Simulation summary

[r2SCAN+rVV10] bare Mo(110) slab, reaction C12H28NSi* → CH2* + C11H26NSi* at a full inhibitor layer of (dimethylamino)dimethyl(octyl)silane (bound by SiMe2(nOct)(NMe2) → SiC12H28N* + ½ H2; 2.6 per nm²), 1.54 nm² supercell (remark: an unconfirmed saddle): Si-C distance at the transition state (a bond that the reaction breaks) = 2.02 Å, lower bound on the transition state's imaginary frequency = 130 cm-1
[r2SCAN+rVV10] bare TiN(100), reaction C6H18NSi2* → CH3* + C5H15NSi2* at a full inhibitor layer of hexamethyldisilazane (bound by SiMe3(NHSiMe3) → Si2C6H18N* + ½ H2; 1.7 per nm²), 1.78 nm² cell (remark: an unconfirmed saddle; the saddle may be that of another motion): Si-C distance at the transition state (a bond that the reaction breaks) = 2.01 Å, lower bound on the transition state's imaginary frequency = 165 cm-1
[r2SCAN+rVV10] bare WC(0001) with W termination, reaction C4H12NSi* → CH3* + C3H9NSi* at a full inhibitor layer of (dimethylamino)trimethylsilane (bound by SiMe3(NMe2) → SiC4H12N* + CH3*; 1.1 per nm²), 0.88 nm² supercell: Si-C distance at the transition state (a bond that the reaction breaks) = 2.48 Å, lower bound on the transition state's imaginary frequency = 255 cm-1, zero-point correction to the activation barrier = -0.04 eV
[r2SCAN+rVV10] bare W(110) slab, reaction C2H6Si* → CH3* + CH3Si* at a full inhibitor layer of dichlorodimethylsilane (bound by SiMe2Cl2 → SiC2H6* + 2 Cl*; 2.0 per nm²), 1.48 nm² supercell (remark: other bonds change too): Si-C distance at the transition state (a bond that the reaction breaks) = 2.36 Å, lower bound on the transition state's imaginary frequency = 184 cm-1, zero-point correction to the activation barrier = -0.03 eV
[r2SCAN+rVV10] bare Pt(111) slab, reaction C6H17N2Si* → CH2* + C5H15N2Si* at a full inhibitor layer of bis(dimethylamino)dimethylsilane (bound by SiMe2(NMe2)2 → SiC6H17N2* + ½ H2; 1.2 per nm²), 1.67 nm² supercell: Si-C distance at the transition state (a bond that the reaction breaks) = 2.04 Å, lower bound on the transition state's imaginary frequency = 337 cm-1, zero-point correction to the activation barrier = -0.07 eV